trigonal NaSr₃Gd(PO₄)₃F (P-3, no. 147) by r2SCAN meta-GGA => K/G 2.02, longitudinal sound velocity 5.55 km/s, transverse sound velocity 3.03 km/s, average sound velocity 3.38 km/s, Debye temperature θD 423 K, κL,min 1.1 W/(m·K)
hexagonal YPdPtIn (P6₃mc, no. 186) by r2SCAN meta-GGA => modulus of rigidity 37.8 GPa, Young modulus 103 GPa, Poisson's ratio 0.36, mass density 10.4 g/cc, hydrostatic bulk modulus 121 GPa, A^U 0.07
orthorhombic AlGe (Cmc2₁, no. 36) by r2SCAN meta-GGA => minimum aluminum–germanium bond distance d_min 2.48 Å
orthorhombic Sr₄Au₃Ge (Pmm2, no. 25) by r2SCAN meta-GGA => mean atomic volume 29.5 Å³/atom